Simulation summary

ωB97X-D3(BJ) gives gaseous TiCp(OH)3⁻ (doublet, anion of: (cyclopentadienyl)trihydroxotitanium) a min ∠O-Ti-O of 87 degrees and a ∠(O–Ti–O)_max of 109 degrees.